Calculated properties

cubic PdAgZnIn(110) surface [No. 216], 9.0 Å film by r2SCAN meta-GGA → near-Fermi-level density of states (DOS, window half-width ≈ 0.2 eV) 0.334 states/eV per atom
monoclinic ScIrGa2(001) surface [No. 11], 4.8 Å film by r2SCAN+SOC → near-Fermi-level density of states (DOS, window half-width ≈ 0.2 eV) 0.608 states/eV per atom
BaRu2O6 [P-31m], (11-20) surface, 7.9 Å film by r2SCAN meta-GGA → near-Fermi-level density of states (DOS, window half-width ≈ 0.2 eV) 0.409 states/eV per atom
tetragonal Ti2Bi(100) surface [No. 139], 6.1 Å film by BEEF-vdW → near-Fermi-level density of states (DOS, window half-width ≈ 0.2 eV) 1.696 states/eV per atom
GdSi (gadolinium monosilicide), (010) thin film, about 8 Å thick, with Ti for the outermost Gd by DFT (PBEsol) → near-Fermi-level density of states (DOS, window half-width ≈ 0.2 eV) 0.851 states/eV per atom, spin polarization near the Fermi level -7.15 %, highest spin magnetic moment among all atomic sites 7.015 μB
hexagonal InAl2C(10-10) surface [No. 194], 10.8 Å film by HISS → near-Fermi-level density of states (DOS, window half-width ≈ 0.2 eV) 0.227 states/eV per atom
tetragonal CaLa4N4 [No. 87] by r2SCAN+SOC → near-Fermi-level density of states (DOS, window half-width ≈ 0.2 eV) 0.523 states/eV per atom
tetragonal Ag9Cu [No. 83] by BEEF-vdW → near-Fermi-level density of states (DOS, window half-width ≈ 0.2 eV) 0.270 states/eV per atom